First-principles data

We ran r2SCAN shifted to the HSE06 gap on Sr3Ta2O8 [C2/c] and found that its index of refraction at 589 nm for light polarized perpendicular to the ab-plane is 1.88, its index of refraction along b at a wavelength of 589 nm is 1.91 and its refractive index n_a at 589 nm is 1.93.

When NaAg2PSe4 [#121] is calculated with r2SCAN+rVV10, the hull distance is 32 meV atom⁻¹, the cohesive energy (E_coh) is 3.10 eV/atom and the density is 4.89 g/cm^3.

When K2SCl6 [#225] is calculated with r2SCAN+rVV10, the valence-band separation E_v1 − E_v2 is 0.35 eV.

We ran r²SCAN on BaSnSi2O6 [#63] and found that its K_0 is 79 GPa.

When ScRhPt6 [#123] is calculated with r²SCAN, the K_0 is 236 GPa.

When BaAg2InGa [Imm2] is calculated with r²SCAN, the G-modulus is 19.1 GPa, the E-modulus is 51.1 GPa, the Poisson's ratio (μ) is 0.34, the density is 7.10 g/cm^3, the bulk modulus of elasticity is 52.1 GPa and the A_U is 1.1.

We ran r²SCAN on Y11Si10 [I4/mmm] and found that its electronic DOS at the Fermi energy is 0.52 per eV per atom.

We ran r²SCAN on Ca3La4 [#139] and found that its K_0 is 20 GPa.

When Ca3Pd4Sn7 [#12] is calculated with r²SCAN, the (ρλ)_max (worst transport axis) is 27.7 ×10⁻¹⁶ Ω m².

We ran r2SCAN+rVV10 on Co5IrTe12 [C2/m] and found that its average Co Bader charge is 0.10 e, its average Ir Bader charge is -0.44 e and its average Te Bader charge is 0.00 e.

When Sr3Al2As4 [#58] is calculated with r2SCAN+rVV10, the band gap pressure coefficient is -12.2 meV/GPa, the calculated band gap volume deformation potential is 0.54 eV, the calculated dE_g^dir/d ln V is 0.54 eV and the bulk modulus of elasticity is 44.3 GPa.

When Sr2ZrPt4Sn3 [#115] is calculated with r²SCAN, the 5p-projected electron count per Sn site in the occupied bands is 3.0 and the occupied Sn 5p band center relative to the Fermi level is -3.27 eV.

We ran r²SCAN on BaCaSn [#189] and found that its electric field gradient V_zz at Ba is 11.9 ×10²¹ V/m², its EFG asymmetry (Ba) is 0.14, its magnitude of the Ba quadrupole coupling constant is 68.1 MHz, its highest Ba NQR frequency is 34.2 MHz, its electric field gradient V_zz at Ca is 1.30 ×10²¹ V/m² and its EFG asymmetry (Ca) is 0.02.

We ran r²SCAN on ScW6Mo5 [#71] and found that its perceptual lightness L* is 80, its CIE 1976 a* coordinate is 1, its CIELAB yellow-blue coordinate b* is 2 and its CIE 1976 a,b chroma is 2.

We ran r²SCAN on Fe3Se4S2 [#6] and found that its volume is 15.5 Å3/atom.

When Ca3Mg2In [P4/mmm] is calculated with r²SCAN, the hyperbolic bandwidth is 0.00 eV and the average interband ε₂ between 800 and 2500 nm is 16.